Simulation summary

| Crystal | Case | Functional | Remark | Result |
|---|---|---|---|---|
| bare Ru(0001) slab | reaction Ru(EtCp)2 → C14H17Ru* + H* (by C-H scission; Ru(EtCp)2 = bis(ethylcyclopentadienyl)ruthenium) at a full inhibitor layer of diethyl disulfide (bound by Et2S2 → 2 C2H5S*; 2.5 per nm²), supercell area of 1.57 nm² | r2SCAN+rVV10 | an unconfirmed saddle; the inhibitors move aside, over an unknown barrier | reacting C-H distance at the transition state 1.58 Å; reacting H-Ru distance at the transition state 1.68 Å; reacting C-Ru distance at the transition state 2.36 Å |
| bare W(110) | reaction Mo(PhEt)2 → C16H19Mo* + H* (by C-H scission; Mo(PhEt)2 = bis(ethylbenzene)molybdenum) at a full inhibitor layer of (dimethylamino)trimethylsilane (bound by SiMe3(NMe2) → SiC5H14N* + ½ H2; 2.0 per nm²), 1.48 nm² cell | r2SCAN+rVV10 | an unconfirmed saddle; other bonds change too; the inhibitors move aside, over an unknown barrier | reacting C-H distance at the transition state 1.62 Å; reacting H-W distance at the transition state 1.84 Å; reacting C-W distance at the transition state 2.23 Å |